Computed values

PBEsol run on Sn2Zn2Sr3 (space group C2/m) finished: electronic density of states near the Fermi level (within about 0.4 eV) = 0.509 states/eV per atom
TM run on CuAl2-type In2Ag, Na_{Ag}, dopant: Na, 12.5% finished: electronic density of states near the Fermi level (within about 0.4 eV) = 0.390 states/eV per atom
HSE06 run on Rh3Ir5 (space group P4/mmm), Ag_{Rh} (site 2 of 2), dopant: Ag, 16.7% finished: electronic density of states near the Fermi level (within about 0.4 eV) = 0.776 states/eV per atom
PBEsol run on Ni2PdPt (space group Cm) (remark: doubtful: it relaxed to a cell whose proportions differ from the given one's by over 8%) finished: electronic density of states near the Fermi level (within about 0.4 eV) = 1.506 states/eV per atom, spin polarisation in the vicinity of the Fermi level = -57.31 %, maximum local spin moment = 0.808 Bohr magnetons
PBEsol run on Cu3SbS4 (space group Pmn21), I substituting for S (site 3 of 3), 1 in 16 finished: electronic density of states near the Fermi level (within about 0.4 eV) = 0.395 states/eV per atom
LDA run on ordered Ta0.25Nb0.75As0.25P0.75 (space group Cm) finished: electronic density of states near the Fermi level (within about 0.4 eV) = 0.264 states/eV per atom
r²SCAN run on MnAl (manganese aluminum) (space group Pm-3m), Au_{Mn}, 1/16 substitution finished: electronic density of states near the Fermi level (within about 0.4 eV) = 0.489 states/eV per atom, spin polarisation in the vicinity of the Fermi level = -40.52 %, total spin moment per cell = 48.58 Bohr magnetons, maximum local spin moment = 3.469 Bohr magnetons
r²SCAN run on CoCu (space group P3m1), Ni substituting for Cu (site 4 of 4), 25% Ni finished: electronic density of states near the Fermi level (within about 0.4 eV) = 0.685 states/eV per atom, spin polarisation in the vicinity of the Fermi level = -54.56 %, total spin moment per cell = 7.611 Bohr magnetons, maximum local spin moment = 1.922 Bohr magnetons
HSE06 run on ZnRh9Nb2 (space group P4/mmm), Ti_{Nb}, dopant: Ti, 25% finished: electronic density of states near the Fermi level (within about 0.4 eV) = 0.522 states/eV per atom
r2SCAN+SOC run on Y5Pd2Ag (space group Fmmm), neutral Ag vacancy, 32-atom cell finished: electronic density of states near the Fermi level (within about 0.4 eV) = 1.009 states/eV per atom
HSE06 run on ordered Hf0.25Zr0.75N (space group P-6m2) finished: electronic density of states near the Fermi level (within about 0.4 eV) = 0.202 states/eV per atom
r²SCAN run on Ti6Ir7Al16 (space group Fm-3m), Mn substituting for Ir (site 1 of 2), 1 in 7 finished: electronic density of states near the Fermi level (within about 0.4 eV) = 0.482 states/eV per atom, spin polarisation in the vicinity of the Fermi level = -22.81 %, total spin moment per cell = 4.065 Bohr magnetons, maximum local spin moment = 2.745 Bohr magnetons
BLYP run on SnLaMg (space group P6_3/mmc), neutral C_{i}, supercell size: 36 atoms finished: electronic density of states near the Fermi level (within about 0.4 eV) = 0.552 states/eV per atom
HSE06 run on Ag2AuMg3 (space group P-3m1), neutral V_{Mg} (next to 7 Ag and 1 Au), supercell size: 36 atoms finished: electronic density of states near the Fermi level (within about 0.4 eV) = 0.246 states/eV per atom
HSE06 run on bcc silver finished: electronic density of states near the Fermi level (within about 0.4 eV) = 0.240 states/eV per atom
optB88-vdW run on Pt2PdSb2 (space group R-3m) finished: electronic density of states near the Fermi level (within about 0.4 eV) = 0.393 states/eV per atom
HSE06 run on V5Mo (space group P-3m1), Nb substituting for V (site 1 of 3), 1 in 30 (remark: doubtful: it relaxed to a cell whose proportions differ from the given one's by over 8%) finished: electronic density of states near the Fermi level (within about 0.4 eV) = 0.899 states/eV per atom
SG4 run on Y8Si3Te3Se (space group R-3m), neutral H interstitial, 30-atom cell finished: electronic density of states near the Fermi level (within about 0.4 eV) = 0.398 states/eV per atom
HSE06 run on PtSnS2Te2 (space group Imm2), Sb_{Te} (next to 2 Pt and 1 Sn), 1/8 substitution finished: electronic density of states near the Fermi level (within about 0.4 eV) = 0.149 states/eV per atom
PBEsol run on MgCaSr14 (space group P4/mmm), neutral Mg_{Sr} (site 3 of 5), supercell size: 32 atoms finished: electronic density of states near the Fermi level (within about 0.4 eV) = 1.288 states/eV per atom
v2-sregTM run on ScZrRu2 (space group Fm-3m) (remark: doubtful: the average over energy may be far from the value at the Fermi level itself, and can even change the other way) finished: electronic density of states near the Fermi level (within about 0.4 eV) = 0.489 states/eV per atom
optPBE-vdW run on Ga2Hf5C3 (space group C2/m) finished: electronic density of states near the Fermi level (within about 0.4 eV) = 0.278 states/eV per atom
PBEsol run on AgSr4 (space group Pm-3m), neutral H_{i}, supercell size: 35 atoms finished: electronic density of states near the Fermi level (within about 0.4 eV) = 0.946 states/eV per atom
HSE06 run on NbTaTi (space group P3m1), Sc_{Ti}, 1/9 substitution finished: electronic density of states near the Fermi level (within about 0.4 eV) = 1.019 states/eV per atom
MS2 run on Ir3W (space group Pm-3m), Ta_{W}, 1/8 substitution finished: electronic density of states near the Fermi level (within about 0.4 eV) = 0.688 states/eV per atom
PBEsol run on Ca5Zn2Sb (space group Fmmm), neutral Zn vacancy (site 1 of 2), 32-atom cell finished: electronic density of states near the Fermi level (within about 0.4 eV) = 0.840 states/eV per atom
r²SCAN run on Pd9Mg2Ca (space group P4/mmm), Ni_{Pd} (site 3 of 4), 1/18 substitution finished: electronic density of states near the Fermi level (within about 0.4 eV) = 0.736 states/eV per atom, spin polarisation in the vicinity of the Fermi level = -14.43 %, total spin moment per cell = 2.31 Bohr magnetons, maximum local spin moment = 0.958 Bohr magnetons
HSE06 run on ordered Ga0.75Al0.25P0.5Sb0.5 (space group P3m1), neutral P_{Al}, supercell size: 32 atoms finished: electronic density of states near the Fermi level (within about 0.4 eV) = 0.147 states/eV per atom
r2SCAN+rVV10 run on PtCo4Ti (space group F-43m), neutral V_{Co}, supercell size: 24 atoms (remark: doubtful) finished: electronic density of states near the Fermi level (within about 0.4 eV) = 0.956 states/eV per atom, spin polarisation in the vicinity of the Fermi level = -51.90 %, total spin moment per cell = 23.8 Bohr magnetons, maximum local spin moment = 1.887 Bohr magnetons
r2SCAN+SOC run on Y3Mg4Sr (space group P4/mmm), Cd_{Mg}, 1/16 substitution finished: electronic density of states near the Fermi level (within about 0.4 eV) = 0.910 states/eV per atom
r²SCAN run on Y2HfN3 (space group I4/mmm), neutral N vacancy (next to 4 Hf and 2 Y), 30-atom cell finished: electronic density of states near the Fermi level (within about 0.4 eV) = 0.207 states/eV per atom
PBEsol run on Pt12ScMg3 (space group P4/mmm) finished: electronic density of states near the Fermi level (within about 0.4 eV) = 0.743 states/eV per atom